Simulation summary

With r2SCAN meta-GGA, we obtain for Ba6GeN3 (P63/m) an atomic volume of 33.6 A^3/atom.
Calculations on VCdF₄ (P2₁/c, #14) with r2SCAN meta-GGA yield an atomic volume of 12.5 A^3/atom.